formula & system & functional & remark & adsorption energy (negative if bound) [eV] \\
\hline
octamethylcyclotetrasiloxane adsorbed on α-cristobalite SiO2(101) with 4.9 single silanols per nm² & coverage 0.61 per nm², intact & HSE06-D3//r2SCAN+rVV10 & the same calculation in r2SCAN+rVV10 missed its lab check & -1.22 \\
CoCp(CO)2 adsorbed on Si(100)-(2×1), with one H on each dimer atom & coverage 0.85 per nm², intact & r2SCAN+rVV10 & not checked against measurements & -0.43 \\